Calculated properties

- W$_3$CrSb$_8$ [P422]: LDA (remark: not the ground state; doubtful: it includes the strain energy of another functional's geometry) CrSb$_2$–WSb$_2$ mixing energy (I4/mcm endmembers as reference) -10.84 meV per atom